At the rev-vdW-DF2 level, the reaction NH3* → NH2* + H* on Rh(111) precovered with 3.0 CH2CHCH2 per nm² (1.01 nm² cell) (remark: this method missed its lab check on clean surfaces' barriers) shows an activation barrier from the adsorbed reactant of 1.21 eV, a reverse activation barrier from the separately adsorbed products of 1.21 eV, an energy of the transition state relative to the gas-phase reactant of 0.44 eV and an energy of the transition state less that on the clean surface, both relative to the gas of 0.21 eV.
According to HSE06 on r²SCAN geometries, a Zn atom (bonded to 5 O; 3.43 Å from the defect) at an O vacancy (charge 0; the missing O was bonded to 2 In and 1 Ga; nearest metals Ga at 1.6 Å, In at 1.8 Å, In at 2.4 Å, Ga at 3.3 Å and Zn at 3.4 Å) in amorphous InGaZnO4 (cooled at 3 K/ps) (remark: such values missed their lab check; a learned potential made the glass) has a quadrupole coupling C_Q of ⁶⁷Zn of -21.6 MHz.
At the r²SCAN level, interstitial oxygen in amorphous indium gallium zinc oxide (In:Ga:Zn = 1:1:2) (charge -2, as an oxide ion, with O bonded to Ga at 1.90 Å, Zn at 1.95 Å, Zn at 2.01 Å, In at 2.26 Å) (remark: a learned potential made the glass) shows a highest harmonic wavenumber of the defect's atoms, with the host held of 558 cm-1 and a Bader charge of that O of -1.28 e.
According to HSE, Zn on Si's site in 4H-SiC (P63mc) (4H polytype, charge +1, spin 3/2, on the hexagonal site of Si, about C3v symmetry, nucleus: Zn with 4 C at 2.06 to 2.08 Å, part of the defect, 2.06 Å from the atom with the most spin) (remark: the isotropic part lacks core polarization) has an isotropic ⁶⁷Zn hyperfine coupling a of -49.2 MHz and an axial ⁶⁷Zn hyperfine coupling b (A∥ = a + 2b) of 0.01 MHz.